Simulation summary

Li$_{2}$PdBr$_{6}$ (P-31m, no. 162), free-standing 2D crystal, 4-layer-thick film | TASK | theoretical direct gap E$_{g}$,dir: 1.614 eV
WMo$_{2}$CrN$_{4}$ (P-6m2, no. 187), C$_\text{N}$ center (next to 3 Mo and 3 W), site fraction 1/16 | optB88-vdW+U | electronic DOS in a window of about ±0.4 eV centered on the Fermi energy: 0.497 states/eV per atom
tetragonal Tl2HgSnTe4 (I-42m), (100) facet, 12.6 Å thick layer | DFT-r2SCAN | electron affinity: 4.6 eV
MnTiF$_{6}$ (Fm-3m, no. 225) | DFT-r2SCAN (remark: doubtful) | directional harmonic mean hole mass ⟨1/m$_{h}$*⟩⁻¹: 1.520 m₀
Pd$_{3}$AuZn (C2/c, no. 15), (001) facet, 9.0 Å slab | DFT-PBEsol | work function Φ: 5.2 eV
HfRe$_{3}$S$_{4}$Te$_{4}$ (R3m, no. 160) | optB86b-vdW | electronic DOS in a window of about ±0.4 eV centered on the Fermi energy: 0.465 states/eV per atom
Sr$_{2}$Pd$_{2}$Al (Fdd2, no. 43) | optB88-vdW | theoretical E$_{gap}$: 0.0 eV
Y$_{2}$GeAs (Cmcm, no. 63) | PET-MAD-S 1.6 (machine-learned potential) | enthalpy of formation: -1.4 eV atom⁻¹
SrSnS3 (R-3), V substituting for Sn, 1 in 6 | DFT-r2SCAN | substitution energy: -1.1 eV
Ti$_{2}$Co (I4/mmm, no. 139), (110) facet, 10.4 Å slab | BLYP | electronic DOS in a window of about ±0.2 eV centered on the Fermi energy: 1.159 states/eV per atom | spin polarization near E$_{F}$: 1.74 % | highest spin magnetic moment among all atomic sites: 0.132 Bohr magnetons
CdAl$_{4}$SbAsP$_{2}$Se (Pm, no. 6) | DFT-r2SCAN (remark: doubtful) | conduction-band effective mass: 0.34 m₀
GaB$_{3}$N$_{2}$P$_{2}$ (Cm, no. 8), B$_\text{Ga}^{×}$ center (3-fold site), supercell size: 32 atoms, reference: pure elements | DFT (LDA) (remark: doubtful: it includes the strain energy of another functional's geometry) | defect formation enthalpy ΔH$_{f}$: -0.2 eV
CaMgYZn, (110) film, about 10 Å thick, with Sc for the outermost Ca | DFT-PBEsol (remark: doubtful) | electronic DOS in a window of about ±0.2 eV centered on the Fermi energy: 1.169 states/eV per atom
HfSnPtS$_{6}$ (Cm, no. 8) | MACE-MPA-0+D3(BJ) (machine-learned potential) | volume: 21 Å³/atom
perovskite SmRhO$_{3}$ | HSE12 | highest spin magnetic moment among all atomic sites: 4.880 Bohr magnetons
RuNi$_{4}$ (Immm, no. 71), (010) facet, 5.3 Å slab | BEEF-vdW (remark: doubtful) | work function Φ: 5.1 eV
Ag$_{9}$Ge$_{2}$O$_{8}$I (C2/m, no. 12) | DFT (LDA) | electronic DOS in a window of about ±0.4 eV centered on the Fermi energy: 0.310 states/eV per atom
Ti$_{3}$Ta$_{2}$Nb$_{2}$Ru$_{7}$ (Pm, no. 6), V$_\text{Ru}^{×}$ center (site 3 of 7), supercell size: 28 atoms, reference: pure elements | DFT-HSE06 (remark: doubtful: it includes the strain energy of another functional's geometry) | defect formation enthalpy ΔH$_{f}$: 3.0 eV
ordered Mg$_{0.75}$Zn$_{0.25}$O (Imm2, no. 44), (100) facet, 8.7 Å slab | HISS | theoretical direct gap E$_{g}$,dir: 4.697 eV
TaMo$_{3}$Se$_{4}$Te$_{4}$ (P1, no. 1), Te$_\text{i}^{×}$ center, supercell size: 24 atoms | r²SCAN+SOC (remark: doubtful: the cells may differ in a second way, such as a distortion that only some of them made, so their differences needn't come from the stated change) | electronic DOS in a window of about ±0.4 eV centered on the Fermi energy: 0.231 states/eV per atom
Ag$_{3}$PS$_{4}$ (Pmn2$_{1}$, no. 31), Sn$_\text{Ag}$ center (site 1 of 2), site fraction 1/12 | DFT-PBEsol | substitution energy: 0.5 eV
BiSbTe$_{3}$ (Pmn2$_{1}$, no. 31) | TM (remark: doubtful: it includes the strain energy of another functional's geometry) | enthalpy of formation: -0.2 eV atom⁻¹
Hf$_{2}$SnS$_{5}$Se (Cm, no. 8) | HSE06+D3 | volumetric mass density: 5.565 g/cm³ | mean NN distance: 2.521 Å | unit-cell edge length a: 13.69 Å | lattice parameter b: 3.645 Å | unit-cell edge length c: 8.928 Å | ∠(a, c) of the conventional cell: 106.7 °
CuAuIn (Imma) | DFT-r2SCAN | unit-cell edge length c: 6.036 Å | volumetric mass density: 10.88 g/cm³ | mean NN distance: 2.665 Å | mean nearest-neighbour (NN) distance of copper for a coordination number of 10: 2.695 Å
Mo$_{2}$IrCo (P4/mmm, no. 123), (110) facet, 7.6 Å slab | DFT-HSE06 (remark: doubtful: it includes the strain energy of another functional's geometry) | surface formation energy: 3.4 J/m²
Ti2Cu3Si (P63/mmc), (10-10) surface, 12.6 Å film | DFT-HSE06 (remark: doubtful: it includes the strain energy of another functional's geometry) | surface formation energy: 1.9 J/m²
CeRh$_{2}$Sn$_{2}$ (P4/nmm, no. 129) | DFT-PBEsol | total magnetic moment per atom: 0.1 μ_B/atom
CdBeHg$_{2}$Te$_{4}$ (I-42m, no. 121) | DFT-r2SCAN | elastic modulus C$_{33}$: 57.83 GPa | elastic modulus C$_{44}$: 24.76 GPa | alloy formation enthalpy from the I-42m parent compounds CdHg$_{3}$Te$_{4}$ and CdBe$_{3}$Te$_{4}$: 3.971 meV/atom | ν$_{VRH}$: 0.320 | speed of sound (longitudinal, polycrystalline): 3.191 km/s | polycrystalline shear wave velocity: 1.642 km/s
InSbTe3 (Cm) | rVV10 | electronic DOS in a window of about ±0.4 eV centered on the Fermi energy: 0.291 states/eV per atom
Na$_{2}$TlBiI$_{6}$ (R3, no. 146), V$_\text{Na}^{×}$ center (site 1 of 2), supercell size: 30 atoms | DD-r²SCANH | theoretical gap between the highest occupied and lowest unoccupied levels: 0.000 eV
ordered Sn$_{0.375}$Si$_{0.625}$ (I-42m, no. 121), Bi$_\text{Sn}$ center (site 2 of 2), site fraction 1/15 | DFT-r2SCAN | theoretical largest E$_{g}$ near the Fermi energy: 0.540 eV | theoretical gap between the highest occupied and lowest unoccupied levels: 0.000 eV
Nb$_{2}$WMoSi$_{8}$ (Cmm2, no. 35), W$_\text{Si}^{×}$ center (next to 1 Mo, 4 Nb and 5 Si), supercell size: 36 atoms | optB88-vdW | electronic DOS in a window of about ±0.4 eV centered on the Fermi energy: 0.288 states/eV per atom